DFT results

| Crystal | Space group | measured | Functional | Remark | Result |
|---|---|---|---|---|---|
| Sc4AsP2S | P2/m, #10 | - | DFT-r2SCAN | - | unscreened plasma energy of free electrons 3.99 eV; least unscreened plasma energy over polarisations 3.93 eV; lowest plasmon 18.07 eV; sunlight absorbed by an opaque piece 61 %; daylight through a 10 nm film 40 %; width of hyperbolic range 0.00 eV |
| YScRhPt | P4mm, #99 | - | DFT-r2SCAN | - | interband ε2 (3 eV) 6.6; interband ε2 (5 eV) 12 |
| V3W3Sn2 | R32, #155 | - | DFT-r2SCAN | - | resistivity times mean free path along worst axis 20.3 ×10⁻¹⁶ Ω m² |
| CaScHfPt2 | I-4m2, #119 | - | DFT-r2SCAN | - | mean Bader basin volume (Ca) 15.1 Å³; mean Bader basin volume (Sc) 11.6 Å³; mean Bader basin volume (Hf) 16.9 Å³; mean Bader basin volume (Pt) 34.5 Å³ |
| AgTaTe4 | P-1 | - | r2SCAN+rVV10 | - | mean Bader charge (Ag) 0.17 e; mean Bader charge (Ta) 1.32 e; mean Bader charge (Te) -0.37 e |
| Dy2W3O12 | C2/c | density 7690 kg/m³, or 7.69 g/cm³, formation enthalpy -4636 kJ/mol (298 K) | DFT-r2SCAN | 4f levels left out | energy above hull 0.0 meV/atom; density 7.78 g/cm³; formation energy with spin-orbit coupling -2.860 eV/atom |
| CeY3N4 | Cmmm | - | DFT-r2SCAN | - | states at the Fermi level per eV per atom of its element (Ce 5d) 0.20; states at the Fermi level per eV per atom of its element (Ce 4f) 2.31; states at the Fermi level per eV per atom of its element (Y 4d) 0.19; states at the Fermi level per eV per atom of its element (N 2p) 0.038 |
| CaCoNiAs2 | I-4m2, #119 | - | DFT-r2SCAN | - | electrons per atom (filled shells, As 4p) 4.0; band centre from the Fermi level (filled shells, As 4p) -4.49 eV |
| BaPt2SbAs | P2_1/m, #11 | - | DFT-r2SCAN | - | states at Fermi level with spin-orbit coupling 0.49 per eV per atom |
| K2InSn2Cl7 | Imm2 | - | r2SCAN + SOC | - | valence spin splitting 2 meV; conduction spin splitting 30 meV |
| CaMnFeSi2 | I-4m2, #119 | - | DFT-r2SCAN | - | quadrupole coupling size (Mn) 8.73 MHz; highest NQR line (Mn) 2.60 MHz; field gradient Vzz (Fe) -1.69 ×10²¹ V/m²; field gradient's asymmetry (Fe) 0.99; field gradient Vzz (Si) 1.74 ×10²¹ V/m²; field gradient's asymmetry (Si) 0.58 |
| NaBi3O2(AsO4)2 | P1 | - | DFT-r2SCAN | - | mean electron effective mass 0.60 m_e |